First-principles data

Fe4Ge (P-1) was studied in r²SCAN, where its Vzz at the Ge nucleus equals 1.77 ×10²¹ V/m², its germanium electric field gradient (EFG) asymmetry parameter equals 0.61, its magnitude of the Ge quadrupole coupling constant equals 8.37 MHz and its highest-frequency Ge NQR line equals 1.35 MHz.
Within r2SCAN+rVV10, CsRbCa2As2 (P4mm) is found to have an effective mass of electrons of 0.27 m₀.
Within HSE, RaEu2NiO5 (Immm) is found to have a maximum magnitude of the atomic-sphere moment μ(Eu) of 5.90 μ_B and a maximum magnitude of the atomic-sphere moment μ(Ni) of 1.64 μ_B.
Mn6O5F7 (P1) was studied in r2SCAN+U, where its plasma frequency ωp equals 0.62 eV, its root-mean-square Fermi velocity equals 1.44 ×10⁵ m/s, its figure of merit ρ0λ equals 195 ×10⁻¹⁶ Ω m², its lowest Drude plasma frequency equals 0.44 eV, its largest intraband plasma frequency equals 0.79 eV and its product of resistivity and electron mean free path along the most favourable axis equals 131 ×10⁻¹⁶ Ω m².
Within r2SCAN+rVV10, C7H5BrN2S (P-1) is found to have a Vzz at the S nucleus of 15.9 ×10²¹ V/m², a sulfur electric field gradient (EFG) asymmetry parameter of 0.47, a magnitude of the S quadrupole coupling constant of 26.7 MHz, a highest-frequency S NQR line of 13.8 MHz, a Vzz at the Br nucleus of 78.0 ×10²¹ V/m² and a bromine electric field gradient (EFG) asymmetry parameter of 0.04.
La3SnO (C2/m) was studied in r2SCAN+rVV10, where its electronic DOS at the Fermi energy equals 0.62 per eV per atom.
Within r²SCAN, Gd2Pt3InGa4 (Cmc2_1) is found to have a calculated Eg of 0.00 eV.
Within r²SCAN, RuIrO4 (Cmmm) is found to have an interband ε2 at 3 eV of 4.3 and an interband ε2 at 5 eV of 5.7.
BaThWN4 (P2_1/m) was studied in HSE, where its calculated direct gap Eg^dir equals 3.37 eV, its calculated band gap in the presence of spin-orbit coupling equals 3.38 eV and its calculated SOC-corrected minimum direct gap equals 3.38 eV.
Within r²SCAN, Sc8Mg (Fmmm) (remark: metallic, and in good metals electrons carry most of the heat) is found to have a Pugh ratio (K/G) of 2.05, a longitudinal elastic wave velocity (vl) of 5.57 km s⁻¹, a transverse elastic wave velocity vt of 3.03 km s⁻¹, an average elastic wave velocity vm of 3.37 km s⁻¹, a Debye temperature (ΘD) of 344 K and an amorphous limit of the lattice thermal conductivity of 0.76 W/(m K).
Within r2SCAN+rVV10, 119Sn Mössbauer spectroscopy of Na2BeSnCl6 (R3) is found to have an isomer shift at Sn nuclei (CaSnO3 or SnO2 standard) of 3.68 mm/s, a ΔEQ(Sn) of 0.91 mm/s, a Vzz at the Sn nucleus of -10.9 ×10²¹ V/m² and a tin electric field gradient (EFG) asymmetry parameter of 0.00.
Within r²SCAN, PdZn11In (C2/m) is found to have a ρ × λ (worst axis) of 11.7 ×10⁻¹⁶ Ω m².
Within r2SCAN+rVV10, C9H16Cl2NO8Pr (P-1) is found to have an elastic constant C11 of 34.5 GPa, an elastic constant C12 of 16.0 GPa, an elastic constant C13 of 15.5 GPa, an elastic constant C22 of 30.6 GPa, an elastic constant C23 of 15.4 GPa and an elastic constant C33 of 45.3 GPa.
Ir5Zn2SiB2 (P4/mbm) was studied in r²SCAN, where its unscreened intraband plasma energy equals 3.79 eV, its minimum unscreened ħω_p over polarizations equals 3.15 eV, its lowest plasmon energy equals 22.06 eV, its solar absorptivity of the opaque material equals 50 %, its luminous transmittance of a 10 nm thick film equals 25 % and its width of the hyperbolic frequency range equals 0.00 eV.
Within r2SCAN+rVV10, AgPb2IBr4 (C2/m) is found to have an effective mass of electrons of 0.55 m₀.
NaLiAc2Te4 (P2/m) was studied in r2SCAN+rVV10, where its volume per atom equals 35.0 Å³ per atom.